Formula & Case & Method & Remark & Core-level Ti 2p3/2 binding-energy shift (relative to the substrate's own line) [eV] \\
\hline
clean (001) face of TiSi$_2$ in the C54 structure & surface Ti atom (bonded to 8 Si, and to C of the adsorbate; 0.1 Å below the adsorbate-free surface's top heavy atom; one of 2 alike) beside intact adsorbed CF, θ = 0.64 nm⁻² & PBEsol ΔSCF on r²SCAN+rVV10 geometries & its lab check passed, but had no case like this; the thin slab distorts; the surface is metastable, as it has a lower form; at best metastable, as a reacted form is lower & 0.40 \\